rhombohedral As₃Ga₇P₄ [R3m] was studied in PET-OMat-S (machine-learned potential), where its volume equals 22.1 Å³/atom.